Simulation summary

Ba2Mg17 in R-3m; vdW-DF-cx; D(E) averaged from about 0.4 eV below to about 0.4 eV above EF: 0.497 states/eV per atom
Ti4MoAl3 in Cm; GGA-PBEsol; D(E) averaged from about 0.4 eV below to about 0.4 eV above EF: 0.845 states/eV per atom
Ba3Au in Cmcm, neutral hydrogen interstitial defect (H_i), 24-atom cell; MS-B86bl; D(E) averaged from about 0.4 eV below to about 0.4 eV above EF: 1.099 states/eV per atom
Cr3NAs in I4/mcm; GGA-PBEsol (remark: doubtful); D(E) averaged from about 0.4 eV below to about 0.4 eV above EF: 0.835 states/eV per atom; spin polarization ratio near the Fermi energy: 7.70 %; Voigt–Reuss–Hill shear modulus: 123.7 GPa; Hill Young's modulus EH: 311.3 GPa; elastic stiffness coefficient c11: 412.0 GPa; elastic stiffness coefficient c12: 136.1 GPa
CaLa2RhO6 in R-3; TM; D(E) averaged from about 0.4 eV below to about 0.4 eV above EF: 0.418 states/eV per atom; spin polarization ratio near the Fermi energy: -60.09 %; maximum site-projected spin moment: 0.605 μB
MgZr3N4 in I4/mmm, arsenic substitutional on nitrogen (As_N) (next to 2 Mg and 4 Zr), 1 in 20; GGA-PBEsol; D(E) averaged from about 0.4 eV below to about 0.4 eV above EF: 0.219 states/eV per atom
Mo9PtNiCu in P4mm; GGA-PBEsol; D(E) averaged from about 0.4 eV below to about 0.4 eV above EF: 0.764 states/eV per atom
Nb2W4PtAl in Pm; vdW-DF; D(E) averaged from about 0.4 eV below to about 0.4 eV above EF: 0.946 states/eV per atom
LaNi2Al3 in P6/mmm, yttrium substitutional on lanthanum (Y_La), 1 in 9; GGA-PBEsol; D(E) averaged from about 0.4 eV below to about 0.4 eV above EF: 0.635 states/eV per atom
α-Sr2VO4 in I4/mmm, platinum substitutional on vanadium (Pt_V), 1 in 5; WC; D(E) averaged from about 0.4 eV below to about 0.4 eV above EF: 0.258 states/eV per atom; spin polarization ratio near the Fermi energy: 83.91 %; total magnetic moment per cell: 4 μB; maximum site-projected spin moment: 0.907 μB
Mg4IrRh3 in R-3m; HSE; D(E) averaged from about 0.4 eV below to about 0.4 eV above EF: 0.371 states/eV per atom
C15 TaV2, lead substitutional on tantalum (Pb_Ta), 1 in 8; GGA-PBEsol; D(E) averaged from about 0.4 eV below to about 0.4 eV above EF: 1.071 states/eV per atom
SrScSb in I4/mmm, hafnium substitutional on scandium (Hf_Sc), 1 in 10; optB86b-vdW; D(E) averaged from about 0.4 eV below to about 0.4 eV above EF: 1.109 states/eV per atom
La2Ni3Zn5 in P-4m2, neutral vacant nickel site (Va_Ni) (5-fold site), 30-atom cell; r2SCAN+rVV10; D(E) averaged from about 0.4 eV below to about 0.4 eV above EF: 0.628 states/eV per atom
cubic titanium trialuminide; OFR2; D(E) averaged from about 0.4 eV below to about 0.4 eV above EF: 0.557 states/eV per atom
Fe2PtNiN in P4/mmm; GGA-PBEsol; D(E) averaged from about 0.4 eV below to about 0.4 eV above EF: 0.835 states/eV per atom; spin polarization ratio near the Fermi energy: -54.08 %; maximum site-projected spin moment: 2.446 μB